First-principles data

polar Pca2₁ Hf0.5Zr0.5O2 containing Mg on 6.25% of cation sites together with compensating O-site vacancies on 3.12% of O sites, (111)-oriented film at 0% biaxial strain, single Hf15Zr15Mg2O62 special quasirandom structure | r2SCAN+rVV10 | mean bond length of Mg: 2.077 Å